Crystal & Space group & Functional & Result \\
\hline
HfCoY2O6 & P21/c, #14 & r2SCAN+U+rVV10 & bulk modulus B 171 GPa \\
TcMoW2TaO15 & P-1, #2 & HSE06 hybrid DFT & calculated direct gap Eg^dir 2.77 eV \\